DFT results

cadmium mercury zinc sulfide (CdHgZnS3) (space group Cm, #8) by DFT-PBEsol (remark: doubtful) => mean clamped-ion dielectric constant 7.702, direction-averaged lattice contribution to the thermal conductivity at 300 K 2.853 W/mK, average lattice thermal conductivity of the isotopically pure crystal at 300 K 2.894 W/mK, polarization-averaged long-wavelength refractive index 2.775
indium gallium phosphide (In2GaP3) (space group P3m1, #156), -2.25% biaxial strain in the (0001) plane by GW (G₀W₀@PBE) => calculated Eg^dir 1.226 eV
HfPd5 (space group Cmmm), on the lattice of VPd5 by SevenNet-l3i5 (machine-learned potential) => lowest q = 0 optical phonon frequency ν_opt (minus sign if imaginary) 119.2 1/cm
YRuGa (space group P-6m2) by DFT (LDA) => calculated electronic band gap 0.0 eV